First-principles data

Calculations on V2RbCsN4 in F-43m with N12-SX (remark: doubtful: the cell and its end members may not have kept one structure) yield a RbVN2–CsVN2 mixing energy (Fd-3m endmembers as reference) of -2.698 meV atom⁻¹.